* the gas-phase ion-pair formation e⁻ + MoFCl4 → MoCl4⁺ + F⁻ + e⁻: PBE0-D3(BJ)//ωB97X-D3(BJ) (remark: not checked against measurements) thermochemical threshold at 0 K 8.81 eV
* the gas-phase ion-pair formation e⁻ + Mg(tBu)Cl → MgCl⁻ + tBu⁺ + e⁻: r2SCAN-D4//ωB97X-D3(BJ) (remark: not checked against measurements) thermochemical threshold at 0 K 7.07 eV
* gas-phase ion-pair formation e⁻ + MeCN → CH2CN⁺ + H⁻ + e⁻, parent molecule: acetonitrile: CCSD(T)//ωB97X-D3(BJ) (remark: not checked against measurements) thermochemical threshold at 0 K 13.62 eV
* dissociative electron attachment to gas-phase SnCl₃(OSiH₃) yielding SnCl₂(OSiH₃)⁻ + Cl: PBE0-D3(BJ)//ωB97X-D3(BJ) (remark: not checked against measurements) thermochemical threshold at 0 K -0.43 eV
* gas-phase dissociative ionization e⁻ + LuMe2 → LuMe + CH3⁺ + 2 e⁻: ωB97M-V//ωB97X-D3(BJ) (remark: not checked against measurements) thermochemical threshold at 0 K 11.78 eV
* gas-phase dissociative ionization e⁻ + SnH3(tBu) → SnH3 + tBu⁺ + 2 e⁻: CCSD(T)//ωB97X-D3(BJ) (remark: not checked against measurements) thermochemical threshold at 0 K 9.40 eV
* gas-phase dissociative electron attachment e⁻ + InCl2(dmae) → InCl2 + dmae⁻, dmae: 2-dimethylaminoethoxo: ωB97M-V//ωB97X-D3(BJ) (remark: not checked against measurements) thermochemical threshold at 0 K 2.29 eV
* e + AsFBr → F + AsBr+ + 2e (dissociative ionization, gas phase): PBE0-D3(BJ)//ωB97X-D3(BJ) (remark: not checked against measurements) thermochemical threshold at 0 K 13.01 eV
* dissociative electron attachment to gas-phase MoCl₂(CO)₃ yielding MoCl(CO)₃⁻ + Cl: ωB97M-V//ωB97X-D3(BJ) (remark: not checked against measurements; a ground state's spin is unsure) thermochemical threshold at 0 K -0.14 eV
* gas-phase dissociative electron attachment e⁻ + TaMeCl2 → TaCl2⁻ + CH3: r2SCAN-D4//ωB97X-D3(BJ) (remark: not checked against measurements; a ground state's spin is unsure) thermochemical threshold at 0 K 1.73 eV
* gas-phase dissociative electron attachment e⁻ + Me2SO → CH3SO⁻ + CH3, parent molecule: dimethyl sulfoxide: ωB97M-V//ωB97X-D3(BJ) (remark: not checked against measurements) thermochemical threshold at 0 K 1.25 eV
* gas-phase ion-pair formation e⁻ + GeH2Et → GeHEt⁺ + H⁻ + e⁻: CCSD(T)//ωB97X-D3(BJ) (remark: not checked against measurements) thermochemical threshold at 0 K 9.94 eV
* gas-phase ion-pair dissociation e⁻ + MoH₂F₂ → MoHF₂⁺ + H⁻ + e⁻: ωB97M-V//ωB97X-D3(BJ) (remark: not checked against measurements; a ground state's spin is unsure) thermochemical threshold at 0 K 10.85 eV
* the gas-phase dissociative ionization e⁻ + ZrCl → Zr⁺ + Cl + 2 e⁻: PBE0-D3(BJ)//ωB97X-D3(BJ) (remark: not checked against measurements; a ground state's spin is unsure; an atom's spin-orbit lowering may be too small) thermochemical threshold at 0 K 11.33 eV
* gas-phase dissociative electron attachment e⁻ + AlMeBr → AlBr⁻ + CH3: B2GP-PLYP-D3(BJ)//ωB97X-D3(BJ) (remark: not checked against measurements) thermochemical threshold at 0 K 1.22 eV
* gas-phase dissociative ionization e⁻ + Mg(NEtMe)(OH) → Mg(OH)⁺ + NEtMe + 2 e⁻: B2GP-PLYP-D3(BJ)//ωB97X-D3(BJ) (remark: not checked against measurements) thermochemical threshold at 0 K 10.36 eV